First-principles data

With SevenNet-l3i5 (machine-learned potential), we obtain for SrMg2Rh (space group R3m) a second-order elastic constant C44 of 12.50 GPa, an isotropic Poisson ratio (VRH) of 0.292, an isotropic aggregate VP of 4.030 km s⁻¹, an aggregate shear-wave velocity VS of 2.183 km s⁻¹ and a Debye characteristic temperature from elastic data of 242.7 K.
With Stillinger-Weber (force field), we obtain for Cd2Hg3SSe4 (space group R3m, no. 160) a second-order elastic constant C44 of 22.11 GPa, an isotropic Poisson ratio (VRH) of 0.303, an isotropic aggregate VP of 3.495 km s⁻¹, an aggregate shear-wave velocity VS of 1.858 km s⁻¹ and a Debye characteristic temperature from elastic data of 205.2 K.
Calculations on Pb5S4Te (space group R-3m, no. 166) with PET-OMat-S (machine-learned potential) yield a second-order elastic constant C44 of 38.65 GPa, an isotropic Poisson ratio (VRH) of 0.273, an isotropic aggregate VP of 3.281 km s⁻¹, an aggregate shear-wave velocity VS of 1.833 km s⁻¹ and a Debye characteristic temperature from elastic data of 198.6 K.
With PET-OMAD-S (machine-learned potential), we obtain for InAl2P2As (space group I-4m2, no. 119) a second-order elastic constant C44 of 44.56 GPa, an isotropic Poisson ratio (VRH) of 0.292, an empirical Vickers hardness estimate of 5.206 GPa, an isotropic aggregate VP of 5.624 km s⁻¹, an aggregate shear-wave velocity VS of 3.048 km s⁻¹ and a Debye characteristic temperature from elastic data of 357.1 K.
Calculations on MgScIrSi (space group F-43m, no. 216) with PBEsol yield a second-order elastic constant C44 of 86.32 GPa and an isotropic Poisson ratio (VRH) of 0.355.
With SevenNet-l3i5 (machine-learned potential), we obtain for YNiSi (space group P-6m2, no. 187) (remark: doubtful: it relaxed to a cell whose proportions differ from the given one's by over 8%) a second-order elastic constant C44 of 46.48 GPa, an isotropic Poisson ratio (VRH) of 0.344, an isotropic aggregate VP of 5.235 km s⁻¹, an aggregate shear-wave velocity VS of 2.555 km s⁻¹ and a Debye characteristic temperature from elastic data of 325.1 K.
Calculations on Cd5S3SeTe (space group R3m, no. 160) with PBEsol yield a second-order elastic constant C44 of 13.09 GPa, an isotropic Poisson ratio (VRH) of 0.368, an isotropic aggregate VP of 3.745 km s⁻¹, an aggregate shear-wave velocity VS of 1.710 km s⁻¹ and a Debye characteristic temperature from elastic data of 191.0 K.
With PET-MAD-S 1.6 (machine-learned potential), we obtain for AlGeP (space group P3m1, no. 156) a second-order elastic constant C44 of 37.87 GPa, an isotropic Poisson ratio (VRH) of 0.256, an empirical Vickers hardness estimate of 6.567 GPa, an isotropic aggregate VP of 6.266 km s⁻¹, an aggregate shear-wave velocity VS of 3.587 km s⁻¹ and a Debye characteristic temperature from elastic data of 427.5 K.